With WC, we obtain for Ge<sub>Al</sub> (site 4 of 4) in Al<sub>4</sub>CuAgPt<sub>2</sub> (space group Pmm2) (1-in-16 replacement) a mean density of states in a window of roughly ±0.4 eV centred on E<sub>F</sub> of 0.291 states/eV per atom.
Calculations on Zn substituting for Fe in FeCo2Pt (space group P4/mmm) (25% Zn) with DFT-r2SCAN yield a mean density of states in a window of roughly ±0.4 eV centred on E<sub>F</sub> of 0.721 states/eV per atom, a spin polarization around the Fermi energy of -66.22 %, a total magnetization of the cell of 25.15 Bohr magnetons and a largest atomic spin magnetic moment of 3.118 Bohr magnetons.
Calculations on In<sub>6</sub>Ag<sub>6</sub>Ca (space group C2/m) with SOGGA yield a mean density of states in a window of roughly ±0.4 eV centred on E<sub>F</sub> of 0.346 states/eV per atom.
With DFT-HSE06, we obtain for V<sub>Ca</sub><sup>0</sup> (20-fold site) in Zn<sub>7</sub>Ag<sub>2</sub>Ca<sub>3</sub> (space group C2/m) (36-atom simulation cell) a mean density of states in a window of roughly ±0.4 eV centred on E<sub>F</sub> of 0.379 states/eV per atom.
Calculations on Sn<sub>4</sub>NbS<sub>6</sub>Se<sub>4</sub> (space group P3m1) with rev-vdW-DF2 yield a mean density of states in a window of roughly ±0.4 eV centred on E<sub>F</sub> of 0.198 states/eV per atom.
With r²SCAN+rVV10+SOC, we obtain for Pb<sub>Ti</sub> in MAX-phase GaTi<sub>2</sub>N (6.25% Pb-doped) a mean density of states in a window of roughly ±0.4 eV centred on E<sub>F</sub> of 0.424 states/eV per atom.
Calculations on Nb<sub>Ti</sub> in Zn<sub>2</sub>IrTi (space group F-43m) (1-in-8 replacement) with DFT-HSE06 yield a mean density of states in a window of roughly ±0.4 eV centred on E<sub>F</sub> of 0.524 states/eV per atom.
With optB88-vdW, we obtain for In<sub>3</sub>Au<sub>3</sub>Ba (space group Pmmn) a mean density of states in a window of roughly ±0.4 eV centred on E<sub>F</sub> of 0.406 states/eV per atom.
With N12, we obtain for a neutral Ru-on-Rh antisite in RuRh4 (space group C2/m) (30-atom cell) a mean density of states in a window of roughly ±0.4 eV centred on E<sub>F</sub> of 1.271 states/eV per atom.
With SG4, we obtain for InCu<sub>3</sub> (space group P6<sub>3</sub>/mmc) a mean density of states in a window of roughly ±0.4 eV centred on E<sub>F</sub> of 0.318 states/eV per atom.
Calculations on WTa<sub>2</sub>Zr<sub>2</sub>C<sub>5</sub> (space group C2/m) with r²SCAN+SOC yield a mean density of states in a window of roughly ±0.4 eV centred on E<sub>F</sub> of 0.315 states/eV per atom.
Calculations on V<sub>Cr</sub><sup>0</sup> in Ir<sub>5</sub>Cr (space group Amm2) (36-atom simulation cell) with DFT-PBEsol yield a mean density of states in a window of roughly ±0.4 eV centred on E<sub>F</sub> of 0.922 states/eV per atom.